According to r²SCAN+rVV10, LaCuSb2 (space group P4/nmm) has an electric field gradient Vzz at La of 1.19 ×10²¹ V/m², a lanthanum electric field gradient (EFG) asymmetry parameter of 0.00, a magnitude of the La quadrupole coupling constant of 5.95 MHz, a La NQR frequency ν_NQR (highest line) of 1.28 MHz, an electric field gradient Vzz at Cu of -0.16 ×10²¹ V/m² and a copper electric field gradient (EFG) asymmetry parameter of 0.00.

According to r²SCAN+U, cesium nickel indium fluoride (Cs2Ni3InF12) (space group No. 166) has a cell volume per atom of 15.6 A^3/atom.

According to r²SCAN+rVV10, Ca4SiI4 (space group C2/m) has a ΔE(VB1–VB2) of 0.70 eV.

According to r²SCAN+rVV10, La4Ni3Bi8 (space group P-4m2) has a mean Bader charge on lanthanum atoms of 1.47 e, a mean Bader charge on nickel atoms of -0.38 e and a mean Bader charge on bismuth atoms of -0.59 e.

According to r²SCAN+rVV10, C12H9I2N3Pb (space group No. 9) has a ΔE_hull of 147 meV atom⁻¹, a cohesive energy (E_coh) of 5.06 eV per atom, a mass density of 3.09 g/cc and a formation energy with SOC of -0.085 eV per atom.

According to r²SCAN+rVV10, potassium neptunium plutonium selenide (K2Np2PuSe6) (space group No. 12) has an electric field gradient Vzz at K of -1.17 ×10²¹ V/m², a potassium electric field gradient (EFG) asymmetry parameter of 0.01, a magnitude of the K quadrupole coupling constant of 1.71 MHz and a K NQR frequency ν_NQR (highest line) of 0.855 MHz.

According to r²SCAN+rVV10, C8H7N3OS (space group No. 14) has a magnitude of the S quadrupole coupling constant of 34.7 MHz and a S NQR frequency ν_NQR (highest line) of 19.9 MHz.

At the r²SCAN level, Sr2PtZn2 (space group C2/m) shows a density of states at the Fermi level with spin-orbit coupling of 0.60 per eV per atom.

According to r²SCAN, HgCrO4 (space group Cmcm) has a second-order elastic constant C44 of 6.4 GPa, a second-order elastic constant C55 of 0.9 GPa and a second-order elastic constant C66 of 15.0 GPa.

At the HSE level, InSn4As5 (space group R3m) shows a computed energy gap of 0.65 eV.

At the r²SCAN + SOC level, barium mercury oxide (Ba2HgO3) (space group No. 166) shows a SOC-induced split-off energy of the valence band of 0.17 eV, a valence-band spin splitting Δv of 0.00 meV, a linear spin-splitting coefficient for holes of 0.00 eV Å, a spin splitting of the conduction band of 0.00 meV and a conduction-band spin-splitting constant α of 0.00 eV Å.

At the r²SCAN level, Y2Co3P4 (space group P-4m2) shows a D(EF) of 0.37 per eV per atom.

According to r²SCAN, Ba2MgAg6Zn intermetallic (space group No. 12) has a cell volume per atom of 26.1 A^3/atom.

According to r²SCAN, strontium magnesium nickel arsenide (Sr2MgNi3As4) (space group No. 115) has a D(EF) of 0.40 per eV per atom.

According to r²SCAN+rVV10, In2SnSbTe4 (space group No. 10) has an interband ε2 at 0.5 eV of 33, an interband ε2 at 0.75 eV of 29, an interband ε2 at 1 eV of 44, an interband ε2 at 1.25 eV of 57, an interband ε2 at 1.5 eV of 45 and an interband ε2 at 2 eV of 38.

According to r²SCAN, CsK2B4PO10 (space group No. 2) has a cell volume per atom of 13.8 A^3/atom.

At the r²SCAN + SOC level, rubidium strontium calcium chloride (Rb3SrCa2Cl9) (space group No. 164) shows a valence-band spin splitting Δv of 0.00 meV, a linear spin-splitting coefficient for holes of 0.00 eV Å, a spin splitting of the conduction band of 0.00 meV and a conduction-band spin-splitting constant α of 0.00 eV Å.

According to r²SCAN shifted to the HSE06 gap, sodium lithium protactinium sulfide (NaLiPaS3) (space group No. 11) has a computed onset–gap separation (E_onset − E_gap) of 0.06 eV, a photon energy at which the direct absorption coefficient reaches 10 μm⁻¹ of 2.32 eV, a linear absorption coefficient (direct transitions, 589 nm) of 0.55 per μm and an ideal solar cell efficiency for a 0.5 μm thick absorber with direct absorption only of 18.0 %.

At the r²SCAN+rVV10 level, cesium strontium yttrium bromide (CsSrYBr6) (space group No. 163) shows a CBM effective mass of 9.70 m₀.

At the r²SCAN level, Li5ScO4 (space group P2/m) shows an electron effective mass mn* (density of states) of 2.3 m₀, a conduction band effective density of states Nc at room temperature of 8.6e+19 cm⁻³, an E_CB2 − E_CB1 of 1.65 eV, an effective mass (holes) of 2.4 m₀, a hole density-of-states effective mass of 3.9 m₀ and a hole effective density of states (Nv) at room temperature of 1.9e+20 cm⁻³.

At the r²SCAN+U level, Ac2U2O7 (space group Fd-3m) shows a VB1–VB2 splitting in the spin channel of the VBM of 0.00 eV.

According to r²SCAN+rVV10, cadmium tin sulfide (Cd2SnS4) (space group No. 82) has a DOS-weighted average of E − E_VBM over occupied S 3p states of -1.96 eV.

At the r²SCAN level, yttrium silver tin sulfide (Y3AgSnS7) (space group No. 173) shows an electron effective mass mn* (density of states) of 1.4 m₀, a conduction band effective density of states Nc at room temperature of 4.2e+19 cm⁻³, an E_CB2 − E_CB1 of 0.31 eV, an effective mass (holes) of 2.3 m₀, a hole density-of-states effective mass of 4.3 m₀ and a hole effective density of states (Nv) at room temperature of 2.2e+20 cm⁻³.

At the r²SCAN level, TaCo3 intermetallic (space group No. 139) shows a magnitude of the Ta spin magnetic moment with spin-orbit coupling of 0.24 Bohr magnetons and a total ms (with SOC) of 2.61 μB per formula unit.

At the r²SCAN level, Nb2PtAl3 (space group P63/mmc) shows a niobium 4d density of states at the Fermi energy per eV per niobium atom of 0.41, a platinum 5d density of states at the Fermi energy per eV per platinum atom of 0.14 and an aluminum 3p density of states at the Fermi energy per eV per aluminum atom of 0.095.

At the r²SCAN+rVV10 level, C14H18N2OS (space group No. 2) shows an electric field gradient Vzz at O of 17.1 ×10²¹ V/m², an oxygen electric field gradient (EFG) asymmetry parameter of 0.70, a magnitude of the O quadrupole coupling constant of 10.6 MHz, an O NQR frequency ν_NQR (highest line) of 2.95 MHz, an electric field gradient Vzz at S of 21.8 ×10²¹ V/m² and a sulfur electric field gradient (EFG) asymmetry parameter of 0.54.

According to r²SCAN + SOC, AgHBr3 (space group P-1) has a r2SCAN+SOC band gap of 1.37 eV.

According to r²SCAN+rVV10, cesium potassium magnesium phosphide (CsKMg2P2) (space group No. 99) has a computed energy gap of 1.99 eV.

According to r²SCAN, MgBeGeO4 (space group No. 82) has an average QTAIM atomic volume of Mg of 5.3 Å^3, an average QTAIM atomic volume of Be of 1.3 Å^3, an average QTAIM atomic volume of Ge of 7.7 Å^3 and an average QTAIM atomic volume of O of 15.4 Å^3.

At the r²SCAN+rVV10 level, potassium lithium zirconium chloride (KLiZrCl6) (space group No. 163) shows a number of 3p electrons per potassium atom in filled states of 6.0, a DOS-weighted average of E − E_VBM over occupied K 3p states of -10.84 eV, a number of 4d electrons per zirconium atom in filled states of 2.3, a number of 3p electrons per chlorine atom in filled states of 5.5 and a DOS-weighted average of E − E_VBM over occupied Cl 3p states of -1.12 eV.

At the r²SCAN+rVV10 level, calcium iridium chloride (CaIrCl6) (space group No. 12) shows a distance between the nearest iridium and chlorine atoms of 2.30 Å and a distance between the nearest calcium and chlorine atoms of 2.73 Å.

According to r²SCAN+rVV10, La3PaS7 (space group Cmcm) has a cell volume per atom of 27.2 A^3/atom.